First-principles data

At the PBEsol on rescaled r²SCAN geometries level, the Ag-C pair (Ag on Cu's site and interstitial C) in Cu (Fm-3m) (108-site supercell, 2.16 Å apart, sharing 4 host neighbours, C beside 5 Cu) (remark: not checked against measurements) shows an E_bind (> 0 attractive, < 0 repulsive) of -0.446 eV.

At the RPBE on rescaled r²SCAN geometries level, the Mn-O pair (Mn on Al's site and interstitial O) in Al (Fm-3m) (108-site supercell, 3.41 Å apart, sharing 2 host neighbours, O beside 4 Al) (remark: not checked against measurements; takes r2SCAN's k-mesh correction, which is too large for this functional; may not be converged with the k-mesh) shows an E_bind (> 0 attractive, < 0 repulsive) of -0.001 eV.

According to HSE06+rVV10 on r²SCAN+rVV10 geometries, one Cs atom on free-standing pristine monolayer 1H-WS2 (remark: the same calculation in r2SCAN+rVV10 missed its lab check) has a depth of the deepest binding site below the free-atom energy (positive if bound) of 1.67 eV and a transition-state energy for penetration relative to the free atom of 13.08 eV.

According to HSE06+rVV10 on r²SCAN+rVV10 geometries, one K atom on defect-free freestanding single-layer 1H-WSe₂ (remark: the same calculation in r2SCAN+rVV10 missed its lab check) has a depth of the deepest binding site below the free-atom energy (positive if bound) of 1.15 eV and a transition-state energy for penetration relative to the free atom of 7.25 eV.

At the HSE06+rVV10 on r²SCAN+rVV10 geometries level, In single atom + V_S(top) + V_S(bottom), nearest pair, in free-standing 1T-HfS₂ monolayer (remark: the same calculation in r2SCAN+rVV10 missed its lab check) shows a depth of the deepest binding site below the free-atom energy (positive if bound) of 2.50 eV, a transition-state energy for penetration relative to the free atom of -1.07 eV, a most favorable site energy, adatom on the perfect sheet as reference of -0.29 eV and a transition-state energy for passing through the sheet, relative to an adatom on the pristine sheet of 1.14 eV.

At the r²SCAN+rVV10 level, Sr/1H-MoS₂ monolayer with one upper-face S monovacancy (one Sr atom, no substrate) (remark: this method missed its lab check) shows a depth of the deepest binding site below the free-atom energy (positive if bound) of 4.43 eV, an energy relative to bulk Sr at its deepest site of -2.45 eV and a most favorable site energy, adatom on the perfect sheet as reference of -2.70 eV.

According to r²SCAN+rVV10, one Hf atom on free-standing pristine monolayer 1T-SnS2 (remark: this method missed its lab check; may not be converged) has a depth of the deepest binding site below the free-atom energy (positive if bound) of 9.10 eV, a transition-state energy for penetration relative to the free atom of -5.17 eV, an energy relative to bulk Hf at its deepest site of -2.41 eV and a formation energy of the pass-through transition state, referenced to bulk Hf of 1.52 eV.

At the PBEsol on rescaled r²SCAN geometries level, the interstitial-interstitial N–O complex in Mo (Im3̄m) (108-site cell, d(N–O) = 2.86 Å, 1 host neighbor in common, CN(N–Mo) = 6, CN(O–Mo) = 5) (remark: not checked against measurements; the interaction reaches far, so further shells and periodic images may matter) shows an E_bind (> 0 attractive, < 0 repulsive) of 0.437 eV.

At the r²SCAN+rVV10 level, Zn adatom on freestanding h-BN monolayer with one B vacancy and 3 O substituents on its rim (remark: this method missed its lab check) shows a depth of the deepest binding site below the free-atom energy (positive if bound) of 0.17 eV, a transition-state energy for penetration relative to the free atom of 4.91 eV, an energy relative to bulk Zn at its deepest site of 1.51 eV, a formation energy of the pass-through transition state, referenced to bulk Zn of 6.60 eV, a most favorable site energy, adatom on the perfect sheet as reference of -0.03 eV and a transition-state energy for passing through the sheet, relative to an adatom on the pristine sheet of 5.06 eV.

At the r²SCAN+rVV10 level, single Cd atom on freestanding pristine monolayer 1T-HfSe₂ (remark: this method missed its lab check) shows a depth of the deepest binding site below the free-atom energy (positive if bound) of 0.25 eV and an energy relative to bulk Cd at its deepest site of 1.07 eV.

According to r²SCAN+rVV10, one Cu atom on free-standing monolayer 1H-WSe2 with O in place of one Se of the upper face (remark: this method missed its lab check) has a depth of the deepest binding site below the free-atom energy (positive if bound) of 1.32 eV, a transition-state energy for penetration relative to the free atom of 1.15 eV, an energy relative to bulk Cu at its deepest site of 2.82 eV, a formation energy of the pass-through transition state, referenced to bulk Cu of 5.28 eV, a most favorable site energy, adatom on the perfect sheet as reference of 0.00 eV and a transition-state energy for passing through the sheet, relative to an adatom on the pristine sheet of 2.47 eV.

At the rev-vdW-DF2 on r²SCAN+rVV10 geometries level, Mg adatom on porous free-standing graphene lacking one six-atom ring, with 6 in-plane N atoms taking the place of the rim atoms (remark: the same calculation in r2SCAN+rVV10 missed its lab check) shows a depth of the deepest binding site below the free-atom energy (positive if bound) of 4.00 eV and a most favorable site energy, adatom on the perfect sheet as reference of -3.84 eV.